formula  case  theory  mean coordination bond length ⟨B–O_lig⟩ [Å]  average boron–hydroxide bond distance [Å]  number of hydrogen bonds accepted from the solute by outer-shell water molecules  number of hydrogen bonds accepted from outer-sphere water molecules
aqueous [B(HO2)(OH)2]  trigonal planar, singlet, ligand bound by 1 O, protonated at O; ligand, in any protonation state: peroxide  B3LYP-D4/C-PCM with 12 explicit outer waters  1.395  1.359  3  2